## YClIBr (space group #5)
LDA results
volume: 34.3 Å³ per atom

## MnPt5 (space group #65)
SCAN+rVV10 results
remark: doubtful: it includes the strain energy of another functional's geometry
formation energy: -0.38 eV per atom

## Zr2Pt2S2Te5Se (space group Cm)
PBEsol results
lattice constant a: 12.23 Å
lattice constant b: 7.490 Å
lattice constant c: 8.769 Å
density: 7.766 g/cm³
mean distance to the nearest neighbour: 2.582 Å
β of the conventional cell: 133.9 °

## famatinite Cu3SbS4 (space group I-42m), +2.4% biaxial strain in the (100) plane, other dimensions held
WC results
density of states within about 0.2 eV of the Fermi level: 0.256 states/eV per atom

## Cd2PbS2Se (space group #1), constrained to the Cd2HgS2Se lattice
PBEsol results
remark: without LO-TO splitting
highest zone-center phonon: 262 cm⁻¹

## YAuOSe (space group P4/nmm)
HSE06 results
density: 8.687 g/cm³
mean distance to the nearest neighbour: 2.521 Å
lattice constant a: 3.926 Å
lattice constant c: 9.446 Å
mean distance from the Au site to its 8 nearest neighbours: 2.796 Å

## MgBi2O4 (space group #12)
r2SCAN results
density: 7.994 g/cm³
mean distance to the nearest neighbour: 2.100 Å
lattice constant a: 10.31 Å
lattice constant b: 3.365 Å
lattice constant c: 6.701 Å
β of the conventional cell: 115.2 °

## Cd2HgZnTe4 (space group #156)
r2SCAN results
electron effective mass: 0.06 electron masses

## Ca3HgF8 (space group Pm-3m)
r2SCAN results
bulk modulus: 94 GPa

## ordered SnS1.5Te0.5 (space group #6)
HSE06+D3(BJ) results
formation energy: -0.45 eV per atom

## Sc2RuNi (space group #123)
AM05 results
remark: without LO-TO splitting
highest zone-center phonon: 322 cm⁻¹

## SrMgCd2Zn2 (space group #164)
HSE06 results
volume: 24.0 Å³ per atom